DFT results

When Mg-site Mn (site 1 of 2) in Mg2SiO4 (dimagnesium silicate) in #164 (site fraction 1/12) is calculated with DFT (PBEsol), the net spin magnetic moment per cell is 5 μ_B and the maximum spin magnetic moment on a single atom is 4.433 μ_B.
When Fe substituting for Se (site 1 of 2) in beta-SeO2 in Pmc21 (25% Fe) is calculated with r2SCAN+SOC, the net spin magnetic moment per cell is 3.998 μ_B, the maximum spin magnetic moment on a single atom is 3.194 μ_B and the largest absolute orbital contribution to an atom's magnetic moment is 0.006 μ_B.
We ran SCAN+rVV10 on a neutral Na vacancy (site 1 of 2) in Na2CdGeSe4 in #82 (calculated in a cell of 32 atoms) (remark: doubtful: the moment doesn't fit the electron count, so bands are partly filled on this k-mesh) and found that its net spin magnetic moment per cell is 0.865 μ_B and its maximum spin magnetic moment on a single atom is 0.048 μ_B.
We ran MVS on Fe-site Ag in Fe2P2O7 (iron(II) diphosphate) in #12 (site fraction 1/6) and found that its net spin magnetic moment per cell is 21 μ_B and its maximum spin magnetic moment on a single atom is 3.853 μ_B.
When S-site Cl in Cs2PdS2 in #71 (site fraction 1/14) is calculated with r2SCAN+D3(BJ)-ATM, the net spin magnetic moment per cell is 1 μ_B and the maximum spin magnetic moment on a single atom is 0.442 μ_B.
When La-site Ba in Na2LaO6I in #148 (site fraction 1/7) is calculated with HSE06 hybrid DFT, the net spin magnetic moment per cell is 1 μ_B and the maximum spin magnetic moment on a single atom is 0.048 μ_B.
We ran DFT-LDA on Ga-site Ge in InGaSSe in #12 (site fraction 1/6) (remark: doubtful: the moment doesn't fit the electron count, so bands are partly filled on this k-mesh) and found that its net spin magnetic moment per cell is 0.737 μ_B and its maximum spin magnetic moment on a single atom is 0.106 μ_B.
When a neutral Mg vacancy (next to 1 Se and 3 Te) in Mg2Cd2SeTe3 in #5 (calculated in a cell of 32 atoms) is calculated with r2SCAN meta-GGA (remark: doubtful: the moment doesn't fit the electron count, so bands are partly filled on this k-mesh), the net spin magnetic moment per cell is 1.695 μ_B and the maximum spin magnetic moment on a single atom is 0.306 μ_B.
We ran r2SCAN meta-GGA on Sn-site Mo in NaCl-type stannous telluride (site fraction 1/16) and found that its net spin magnetic moment per cell is 4 μ_B and its maximum spin magnetic moment on a single atom is 3.125 μ_B.
When N substituting for O in Sr2ZrMnO6 in Fm-3m (1 in 24) is calculated with r2SCAN+rVV10 (remark: not the ground state), the net spin magnetic moment per cell is 11 μ_B and the maximum spin magnetic moment on a single atom is 2.584 μ_B.
When a neutral Zn vacancy in ZnInGeN3 in #4 (calculated in a cell of 36 atoms) is calculated with DFT (PBEsol), the net spin magnetic moment per cell is 2 μ_B and the maximum spin magnetic moment on a single atom is 0.434 μ_B.
When a neutral Se-on-Sb antisite (site 3 of 4) in a sheet of Bi2Sb4SeTe8 (calculated in a cell of 30 atoms) is calculated with DFT-LDA (remark: doubtful), the net spin magnetic moment per cell is 0.333 μ_B and the maximum spin magnetic moment on a single atom is 0.054 μ_B.